{"compound": "Ba₂Pd", "space_group": "Pnma", "system": "DFT-r2SCAN optimised structure, b_0 < a_0 < c_0", "method": "PBEsol", "ballistic conductance per area (across the (111) plane) [×10¹⁵ S/m²]": 0.220}
{"compound": "α-Ge", "system": "Cu at a substitutional site (Cu_{Ge})", "method": "r2SCAN", "Bader charge of the Cu atom (defect charge -1) [e]": -0.12, "Bader charge of the Cu atom (defect charge -2) [e]": -0.13, "Bader charge of the Cu atom (defect charge -3) [e]": -0.16}
{"compound": "reduced-density amorphous InGaZnO₄ (ρ = 5.24 g cm⁻³)", "system": "O atom (bonded to 2 In and 1 Ga at 1.88 to 2.16 Å), sample 8, generated by quenching, no defect introduced", "method": "r2SCAN", "remark": "such values missed their lab check; a learned potential made the glass", "quadrupole coupling C_Q of ¹⁷O [MHz]": 3.41, "field-gradient asymmetry η": 0.80}
{"compound": "rock salt GaN with Mg on 12.5% of the cation sites and Zr on 12.5% of the cation sites", "system": "stress-free, one quasi-random Ga36Mg6Zr6N48 cell", "method": "HSE06 on r2SCAN+rVV10 geometries", "remark": "not checked against measurements", "highest filled level relative to the wurtzite phase's (aligned at the anions) [eV]": -0.05, "lowest empty level relative to the wurtzite phase's (aligned at the anions) [eV]": -0.16}
{"compound": "wurtzite BeO", "space_group": "P6₃mc", "system": "substitutional H impurity at the O site (H_{O}), defect charge +1, conc. 1E20 cm-3, w/o free-carrier scattering, directional avg.", "method": "r2SCAN + T-matrix and Boltzmann transport", "remark": "this method missed its lab check on dopants that give free carriers; the defect's scattering is probably a little low", "lattice thermal conductivity at 300 K (free paths limited by boundaries to 20 nm) [W/(m K)]": 43.8, "lattice thermal conductivity at 300 K (free paths limited by boundaries to 100 nm) [W/(m K)]": 94.0, "lattice thermal conductivity at 300 K (free paths limited by boundaries to 1000 nm) [W/(m K)]": 151}
{"compound": "amorphous In-Ga-Zn oxide (In:Ga:Zn = 4:2:3)", "system": "O atom (bonded to 1 In, 1 Ga and 2 Zn; 3.86 Å from the defect) at interstitial H (charge -1; as a hydroxyl; nearest metals Zn at 2.3 Å, Ga at 2.3 Å, Zn at 2.6 Å, Zn at 2.7 Å and In at 2.7 Å)", "method": "r2SCAN", "remark": "not checked against measurements; a learned potential made the glass; metals trap two of the electrons, and in HSE06 such forms are almost never as stable as charge +1; without the cell's charged background, about 0.2 eV higher per unit of positive charge; with the core hole its sign may differ", "initial-state O 1s binding-energy shift (relative to its element's mean in the defect-free film) [eV]": -0.11, "initial-state O 1s binding-energy shift (relative to the same atom without the defect) [eV]": 0.08}
{"compound": "amorphous InGaZnO_x (In/Ga/Zn molar ratio 1/4/1)", "system": "Ga atom (neighbours O at 1.81, 1.83 and 1.88 Å; nearest metal Zn at 2.88 Å; 1.75 Å from the defect) with the most spin in its sphere at an O vacancy holding one H (charge 0; as H on metal; the missing O was bonded to 1 In, 1 Ga and 1 Zn; nearest metals Ga at 1.7 Å, In at 1.8 Å, Zn at 2.1 Å, Ga at 3.5 Å and Zn at 3.6 Å)", "method": "HSE06 on r2SCAN geometries", "remark": "a learned potential made the glass; it may ionize in a larger cell; this form is never the stable one in HSE06", "net s spin on the atom (in its PAW sphere) [electrons]": 0.060, "net p spin on the atom (in its PAW sphere) [electrons]": 0.076, "net d spin on the atom (in its PAW sphere) [electrons]": 0.011}
{"compound": "[FeCl₃(H₂O)₃](aq) ⇌ [FeCl₃(OH)]⁻(aq) + 2 H₂O + H⁺(aq)", "method": "PBE0-D3(BJ)/SMD//B3LYP-D4 with 12 explicit outer waters", "remark": "the same calculation in ωB97M-V/SMD missed its lab check; the method's mean absolute error on like measurements is 2.2 log units", "pKa at 25 °C": 3.4}
{"compound": "interstitial H near the interface of amorphous Hf0.5Zr0.5O2 on amorphous SiO2", "system": "0.1 Å into the amorphous Hf0.5Zr0.5O2 from interface 1, bonded to 1 O at charge +1, bonded to 1 Hf at charge -1", "method": "TASK", "remark": "one site in one model; includes a wider rearrangement of the stack; not converged with the cell's size; its depth differs with its charge; the same calculation in HSE06 missed its lab check", "effective correlation energy U (charge 0) [eV]": -3.50}
{"compound": "C", "space_group": "Fd3̄m", "system": "C primary knock-on atom (PKA), primary knock-on atom with 4 bonds to C, given 39.1 eV of kinetic energy along [-1 -0.52 -0.09], 43° from head-on with a bonded neighbor, aimed 0.8 Å wide of the C atom 2.4 Å ahead, one 184-atom simulation at 0 K", "method": "HSE06 on r2SCAN geometries", "remark": "not checked against measurements", "energy stored in the relaxed damage [eV]": 11.79}
{"compound": "the gas-phase reaction CH3CH(CH3)CH3 → CH3C(CH3)CH3 + H", "method": "a collision-limit estimate on ωB97M-V//PBE0-D3(BJ) with Lindemann falloff", "remark": "not checked against measurements", "log10 of an upper bound on the rate constant in s⁻¹ (300 °C, in 100 Pa of N2)": -18.8}
{"compound": "RuAl", "space_group": "Pm3̄m", "system": "one S atom captured by the Al monovacancy, S coordination: 8 Ru + 6 Al", "method": "r2SCAN", "Bader charge of S [e]": -0.57, "Bader volume of S [Å³]": 12.7}
{"compound": "baddeleyite-type HfO₂", "system": "substitutional Co impurity at the Hf site (Co_{Hf}), charge state +1, total spin 1, approximate point group C1", "method": "PBEsol on HSE06 geometries", "remark": "a lower, rearranged state exists; the ground state is unsure; another electronic state than HSE06's", "net spin on all the Co atoms [electrons]": 1.08, "net spin on all the Hf atoms [electrons]": -0.01, "net spin on all the O atoms [electrons]": 0.93}
{"compound": "I in place of one Si atom in the top plane of the Ni/Si-terminated NiSi(010) surface", "system": "axes b < a < c, I relaxes off the site", "method": "RPBE on rescaled rev-vdW-DF2 geometries", "remark": "the same calculation in rev-vdW-DF2 missed its lab check on pure metals", "substitution energy (I taken from gaseous HI minus ½ H2, Si returned to solid Si) [eV]": -0.73, "segregation energy (from the like site 5.0 Å deep, negative if this site is favored) [eV]": -4.77}
{"compound": "gallium zinc oxide (amorphous, 2 Ga per 1 Zn)", "system": "O atom (bonded to 1 Ga and 3 Zn at 1.84 to 2.18 Å), sample 1, generated by quenching, no defect introduced", "method": "r2SCAN with semicore states", "remark": "such values missed their lab check; a learned potential made the glass", "quadrupole coupling C_Q of ¹⁷O [MHz]": -3.69}
{"compound": "dissociation of adsorbed CH₃NHCH₂CH₂ into adsorbed CH₃NHCH₂CH and H on Ni(111)", "method": "optB88-vdW//rev-vdW-DF2", "remark": "not checked against measurements", "reaction energy (each species adsorbed separately) [eV]": -0.03}
{"compound": "H₂O(a) + O(a) → 2 OH(a) step on the RhAl(110) slab with both Al and Rh in the terminating layer", "method": "rev-vdW-DF2", "remark": "this method missed its lab check", "activation barrier from the separately adsorbed reactants [eV]": 0.31}
{"compound": "gas-phase reaction Ga(OtBu)3 + HF → GaF(OtBu)2 + tBuOH", "method": "r2SCAN-D4//PBE0-D3(BJ)", "remark": "not checked against measurements", "reaction enthalpy at 298 K [kJ/mol]": -23.4}
{"compound": "the reaction Al(CH3CH(CH3)O)I* → Al(CH3CH(CH3)O)* + I* on Al-terminated Al3Ti(110)", "method": "harmonic transition-state theory on rev-vdW-DF2", "remark": "this method missed its lab check on barriers", "log10 of the forward rate constant in s⁻¹ (200 °C)": 6.0, "log10 of the forward rate constant in s⁻¹ (300 °C)": 7.3, "log10 of the forward rate constant in s⁻¹ (400 °C)": 8.2, "log10 of the backward rate constant in s⁻¹ (300 °C, per site at unit coverages)": 12.7}
{"compound": "layered Ruddlesden-Popper perovskite Ba₄Hf₃O₁₀", "system": "fully relaxed, space group I4/mmm, axes of the ideal Ruddlesden-Popper cell with a ≤ b", "method": "PBEsol", "remark": "the same calculation in r2SCAN+rVV10 missed its lab check; its symmetry isn't settled", "soft-mode frequency along a [cm-1]": 99, "soft-mode frequency along b [cm-1]": 99, "soft-mode frequency along c [cm-1]": 114, "soft-mode share of the ionic permittivity along a": 0.22, "soft-mode share of the ionic permittivity along b": 0.22, "soft-mode share of the ionic permittivity along c": 0.16}
{"compound": "SiC", "space_group": "P6₃mc", "system": "4H, (112̄0)[0001] shear, all other stress components relaxed", "method": "RPBE", "true shear stress (at 21% shear strain) [GPa]": 29.5, "true shear stress (at 24.5% shear strain) [GPa]": 33.1, "true shear stress (at 28% shear strain) [GPa]": 35.9, "true shear stress (at 31.5% shear strain) [GPa]": 38.3}
{"compound": "clean (001) surface of C54-TiSi₂", "system": "tricarbonyl(trimethylenemethane)ruthenium adsorbed on a full inhibitor layer of aniline (bound by aniline → C6H6N* + H*; 4.5 per nm²), simulation cell cross-section 1.57 nm²", "method": "transition-state theory on optB88-vdW//r2SCAN+rVV10", "remark": "not checked against measurements; the slab has a lower form; with estimated vibrations", "log10 of the rate constant of molecular desorption in s⁻¹ (150 °C)": 12.6}
{"compound": "polar orthorhombic (Pca21) HfO₂ with Ce on 9.38% of the cation sites", "system": "stress-free, single Hf₂₉Ce₃O₆₄ special quasirandom structure, collective polarization reversal through the nonpolar tetragonal intermediate", "method": "r2SCAN", "remark": "the same calculation in r2SCAN+rVV10 missed its lab check; real films switch at far lower fields", "intrinsic coercive field from the path's steepest slope (forward) [MV/cm]": 15.6, "intrinsic coercive field from the path's steepest slope (backward) [MV/cm]": 14.3}
{"compound": "Ge–Sn bond cleavage in GeH₃-SnH₃ (a cluster model of GeSn) by HF in aqueous solution", "system": "direct mechanism with no adduct intermediate, 3 additional explicit waters, etchant concentration 1 mol/L", "method": "ωB97M-V/SMD//B3LYP-D4", "remark": "this method missed its lab check", "Gibbs energy of the reactant complex relative to the separated reactants (25 °C) [kJ/mol]": 30.0, "Gibbs energy of the first transition state relative to the separated reactants (Ge-F forms, Ge-Sn breaks and 2 H transfers, 25 °C) [kJ/mol]": 138.5, "Gibbs energy of the intermediate relative to the separated reactants (with the bond broken and a new group on the center, 25 °C) [kJ/mol]": 137.2, "Gibbs energy of the second transition state relative to the separated reactants (2 H transfers, 25 °C) [kJ/mol]": 143.5, "Gibbs energy of the product complex relative to the separated reactants (25 °C) [kJ/mol]": 40.2}